With SCAN, we obtain for the (112̄0) facet of trigonal Cs₃Cl₂Br in P3̄m1, No. 164 (12.4 Å thick layer) a VBM depth below vacuum of 5.52 eV.